At the DFT-PBEsol level, LuScSi2O7 (space group C2, no. 5) (+1.6% biaxial strain in the (010) plane, other dimensions held) (remark: doubtful: the differences between the cells may be largely numerical noise or rounding) shows a m_e* of 2.25 m0.
According to PBE+D3, Mg2CdCaSe4 (space group Cm) (+1% biaxial strain in the (001) plane) has a m_e* of 0.19 m0.